With RPBE on rescaled r2SCAN geometries, we obtain for cleavage along the (101) plane of platinum monosilicide [Pnma] (isostructural with MnP, b axis shortest and c longest, split between layers 0.78 Å apart to give two silicon-terminated surfaces) (remark: not checked against measurements; in r2SCAN the structure is unstable, or nearly so, even before it's strained) a relaxed work of separation (both faces together, in the 1×1 cell) of 2.17 J/m², a rigid work of separation (both faces together, unrelaxed) of 2.62 J/m² and a peak traction (in rigid separation, estimated at r2SCAN's peak opening) of 24.1 GPa.